Computed values

At the DFT-LDA level, cubic strontium difluoride in #225 (started as Pnma) (remark: doubtful: a label or description may not fit the structure that was computed) shows an energy relative to the fluorite phase of 0.04 meV/atom.

At the MS-PBEl level, CaF2 in Pnma shows an energy relative to the fluorite phase of 55.51 meV/atom.